Simulation summary

[PBEsol] Al3B3As4Sb2 in P3m1, -0.75% biaxial strain in the (0001) plane (remark: without LO-TO splitting): maximum zone-center phonon frequency (no LO-TO splitting) = 613 cm⁻¹
[HSE06] SnMgAg2Cl6 in R3 (remark: without LO-TO splitting): maximum zone-center phonon frequency (no LO-TO splitting) = 244 cm⁻¹
[r2SCAN] Ga4B2As3Sb3 in P3m1, under biaxial strain of +1% in the (0001) plane (remark: without LO-TO splitting): maximum zone-center phonon frequency (no LO-TO splitting) = 631 cm⁻¹
[r2SCAN] MgZrIrIn in F-43m, +3% biaxial strain in the (001) plane (remark: without LO-TO splitting): maximum zone-center phonon frequency (no LO-TO splitting) = 287 cm⁻¹
[PBEsol] GaCu2BSe4 in I-4 (remark: without LO-TO splitting): maximum zone-center phonon frequency (no LO-TO splitting) = 539 cm⁻¹
[optPBE-vdW] rock salt tin(II) selenide, -4.5% axial strain along [111] at fixed cross-section (remark: without LO-TO splitting): maximum zone-center phonon frequency (no LO-TO splitting) = 54 cm⁻¹
[rev-vdW-DF2] Sn2InPtBa in Imm2 (remark: without LO-TO splitting): maximum zone-center phonon frequency (no LO-TO splitting) = 166 cm⁻¹
[r2SCAN] Cd2PbSeTe2 in Cm, +1.5% axial strain along [010] at fixed cross-section (remark: without LO-TO splitting): maximum zone-center phonon frequency (no LO-TO splitting) = 176 cm⁻¹